DFT results

[RPBE//rev-vdW-DF2] the reaction C2H5* → C2H4* + H* on Hf/N-terminated HfN(100) (remark: not checked against measurements): ΔE_r (each adsorbed species calculated separately) = 0.31 eV
[RPBE ΔSCF on r2SCAN+rVV10 geometries] clean Co(0001) surface, O atom (in C4O4W; bonded to C, and to Co of the surface) of the adsorbed product of the step W(CO)5* → W(CO)4* + CO* (earlier: W(CO)6 dissociates at its bond to CO), surface concentration Γ = 1.19 nm⁻² (remark: its lab check passed, but had no case like this; the product may have lower forms): O 1s core-level binding energy (CLBE, Fermi-level reference, aligned to one measured peak) = 531.01 eV
[RPBE//r2SCAN+rVV10] Y2O3 (bulk) (space group Ia-3), etch reaction 1/2 Y2O3(s) + 3 HCl(g) + 2 N2H4(g) → YCl3(N2H4)2(g) + 1.5 H2O(g) (remark: only r2SCAN+rVV10 has a lab check's verdict): overall reaction energy, normalised to the number of atoms removed = -1.77 eV
[r2SCAN-D4/SMD//B3LYP-D4 with 12 explicit outer waters] acid dissociation [La(HO2)2(H2O)5]⁺(aq) ⇌ [La(HO2)2(OH)(H2O)3](aq) + H2O + H⁺(aq), ligand, in any protonation state: peroxide (remark: the same calculation in ωB97M-V/SMD missed its lab check; the method's mean absolute error on like measurements is 2.6 log units): acid ionization constant (pK_a) at 25 °C = 10.2
[HSE06 on r2SCAN geometries] a-Ga-Zn-O (cation ratio Ga:Zn = 1:5), O atom (bonded to 4 Zn; 3.07 Å from the defect) at interstitial H (charge -1; as a hydroxyl; nearest metals Zn at 2.2 Å, Zn at 2.4 Å, Zn at 2.4 Å, Zn at 2.4 Å and Zn at 2.8 Å) (remark: such values missed their lab check; a learned potential made the glass; it may ionize in a larger cell; metals trap two of the electrons, and in HSE06 such forms are almost never as stable as charge +1; includes a lasting rearrangement of the glass): ¹⁷O quadrupolar coupling constant C_Q = -3.08 MHz
[DD-r2SCAN] rutile TiO2 (space group P42/mnm), W on Ti's site, net spin 1 μB at charge +1 and 2 μB at charge 0 (remark: depends on the cell's size): charge-state transition level (+1/0) referenced to the VBM = 3.16 eV, charge-state transition level (+1/0) under the CBM = 0.31 eV
[DFT (PBEsol)] w-Zn0.67Mg0.33O with 8.33% S on the anion sublattice, zero stress, one Zn32Mg16O44S4 special quasirandom structure (SQS), single-domain (remark: not checked against measurements): stiffness coefficient C11 = 186 GPa, stiffness coefficient C12 = 106 GPa, stiffness coefficient C13 = 95 GPa, stiffness coefficient C33 = 184 GPa, stiffness coefficient C44 = 39 GPa
[r2SCAN+rVV10] acetylacetone (enol) adsorbed on fluorinated bixbyite In2O3(111), with 10.1 F per nm², coverage 0.56 per nm², intact (remark: one of several forms of this termination): shortest O-In bond length between adsorbate and surface = 2.26 angstrom, largest adsorption-induced change in C-O bond length = 0.029 angstrom, largest change in C-C bond length on adsorption = -0.018 angstrom, largest adsorption-induced change in C-H bond length = 0.017 angstrom
[rev-vdW-DF2] H loss from adsorbed AlH(CH3)2 to give Al(CH3)2* and H* on the Al/Ir termination of IrAl(110) after preadsorption of 7.8 Cl atoms nm⁻², slab area 1.02 × 10⁻¹⁴ cm² per cell (remark: the saddle has no imaginary mode on a rigid slab; the layer rearranges into a higher form than its reference, and a lower one may exist; the saddle is mainly another motion than the bond's breaking): TS Al···H distance (bond cleavage) = 1.89 angstrom, total net Bader charge of the adsorbed species in the TS geometry = 0.45 e, ΔE_ZPE‡ for the forward reaction = 0.00 eV
[ωB97X-D3(BJ)] the product complex of the gas-phase protolysis RuClF4 + HCl → RuCl2F3 + HF, quartet: Ru–F separation for the bond that undergoes scission in the reaction = 2.29 angstrom, bond order (Mayer) of the Ru–F bond broken on going from reactants to products = 0.26, H–Cl separation for the bond that undergoes scission in the reaction = 3.95 angstrom, bond order (Mayer) of the H–Cl bond broken on going from reactants to products = 0.00, Ru–Cl separation for the bond created by the reaction = 2.20 angstrom, Mayer bond index of the Ru-Cl bond that the reaction creates = 1.16
[ωB97M-V/SMD//B3LYP-D4] aqueous cleavage of the Si-Si bond of SiH(OSiH3)2-SiH3 (a cluster model of silicon's native oxide) by water (helped by H3PO4), with 3 extra explicit water molecules and 1 M etchant, via an associative route (remark: this method missed its lab check): in vacuo electronic energy contribution to the free energy of activation at 25 °C = 89.5 kJ/mol, continuum solvation contribution to the Gibbs energy of activation at 25 °C = -46.0 kJ/mol, ZPE part of the Gibbs barrier (25 °C) = 3.6 kJ/mol, thermal enthalpy component of the free energy barrier at 25 °C = -1.6 kJ/mol, entropic contribution (−TΔS‡) to the Gibbs free energy of activation at 25 °C = 61.3 kJ/mol
[r2SCAN+rVV10] clean α-quartz SiO2(0001) terminated with Si–O–Si bridges, reaction SiH(NMe2)3 → SiH(NMe2)2* + NMe2* (dissociative adsorption), simulation box cross-sectional area: 1.44 nm2 (remark: another bond may react more easily; may be largely strain): zero-point correction to the energy of reaction, from isolated reactants to the product = 0.04 eV
[DFT (r2SCAN)] rhombohedral AlLaO3 (space group R-3c), iron diffusing interstitially, path: the lowest for long-range travel along one line, charge +3 (remark: not checked against measurements): diffusion energy barrier = 2.28 eV
[rev-vdW-DF2//r2SCAN+rVV10] surface formed by adsorbing 8.7 HCl per nm² on hydroxylated MgO(111) with 13.1 bridging OH groups per nm², removal of one surface atom as MgCl2(g), periodic surface cell, 0.92 nm² in area (remark: not checked against measurements; a rebuilt layer, which a real surface needn't reach; an upper bound): ΔE_rem (minimum over sites found, any ligands supplied by the surface) = 2.43 eV
[r2SCAN+rVV10] 0.9 O atoms nm⁻² on initially bare CoSi2(111) ending in a Si-Co-Si trilayer, removal of one surface atom as CoO(g), periodic surface cell, 1.10 nm² in area (remark: not checked against measurements; an upper bound): ΔE_rem (minimum over sites found, any ligands supplied by the surface) = 7.12 eV
[hybrid DFT (HSE06)] monoclinic ZrO2, magnesium–tantalum defect pair (Mg_Zr–Ta_Zr), charge -2, spin 1/2, about C1 symmetry, nucleus: Zr with 7 O at 2.06 to 2.28 Å, 3.45 Å from the atom with the most spin (remark: not checked against measurements): ⁹¹Zr quadrupole coupling constant C_Q = -23.5 MHz, quadrupole asymmetry parameter = 0.14
[DFT (PBEsol)] Si diffusion along the Σ13 (431)[-111] symmetric tilt grain boundary in bcc W (remark: the same calculation in r2SCAN missed its lab check): segregation energy referenced to the solute's lowest-energy site in bulk W (negative values favor segregation) = -1.08 eV
[r2SCAN+rVV10] amorphous SiOₓ with x = 1.5 (modelled as Si44O66), one Ar atom, at one cell's bottleneck, in a ring of 7 Si and 5 O atoms, centred 2.28 Å from the nearest atom of the undisturbed glass, closest contact Ar to O 2.66 Å, at the transition state (remark: the glass is a bond-switching model; the top is approximate, as no saddle converged): Ar Bader charge = -0.02 e, largest single-atom displacement of the glass network = 0.43 angstrom, distortion energy of the glass matrix = 0.53 eV
[rev-vdW-DF2] bare ZnO(10-10) in the wurtzite structure, ordered monolayer of the thiol C11H25NS (R-SH → RS* + H*, R = 11-aminoundecyl, H* on a surface anion), 2.98 molecules/nm², 1 per cell (remark: this kind of calculation missed its lab check; such tilts were far too large): chain tilt angle from the surface normal = 60 °
[r2SCAN+rVV10] substrate-free (0001) slab of 6 cation planes cut from hexagonal La2O3 (space group P-3m1), Miller indices w.r.t. a = 3.9, b = 3.9, c = 6.1 Å, 2 by 2 supercell, clean, 1 Y_La per 53 Å², dopants in the middle of the film (remark: not checked against measurements; the k-mesh can miss a band edge): surface ionization potential on the side where the vacuum level lies higher = 5.74 eV, ionization potential (IP) at the face with the lower vacuum level = 5.61 eV, electron affinity χ on the side with the higher vacuum level = 1.42 eV, depth of the conduction band minimum below the lower of the two surface vacuum levels = 1.30 eV, calculated band gap E_g (counting any surface states) = 4.3 eV
[DD-PBE0 + transition-state theory with r2SCAN prefactors] V_O in a-Ga-Zn-O (Ga:Zn = 5:1), sample-averaged value (remark: a learned potential made the glass; not checked against measurements): log10 of the defect diffusivity in cm²/s, charge +2, 100 °C = -24.1
[HSE06-D3(BJ)//r2SCAN+rVV10] AgCl(100), reaction Ag* + Cl* + HI(g) → AgI* + HCl(g) at a top Ag atom (originally bonded to 4 Cl), 1.81 nm² cell (remark: not checked against measurements; the whole slab distorted, so it may not be the real surface): energy of reaction for ligand uptake = -0.78 eV
[RPBE//rev-vdW-DF2] the reaction Rh(hfac)(CO)2* → Rh(CF3C(O)CC(CF3)O)(CO)2* + H* on Rh(111) precovered with 5.7 CO per nm², 1.57 nm² cell, hfac: hexafluoroacetylacetonate (remark: the barrier may be too high, as the path starts above the reactants' lowest state; the reactant is unbound in this method, so this means little): reaction barrier measured from the adsorbed reactant = 1.07 eV
[transition-state theory with Eckart tunneling on PBE0-D3(BJ)//ωB97X-D3(BJ)] the gas-phase protolysis MoOCl4 + CH3SH → MoO(CH3S)Cl3 + HCl (remark: the same calculation in ωB97M-V missed its lab check on rates): log10(k_∞/cm³ molecule⁻¹ s⁻¹) at 100 °C = -15.0, log10(k_∞/cm³ molecule⁻¹ s⁻¹) at 200 °C = -14.8, log10(k_∞/cm³ molecule⁻¹ s⁻¹) at 300 °C = -14.7, log10(k_∞/cm³ molecule⁻¹ s⁻¹) at 400 °C = -14.6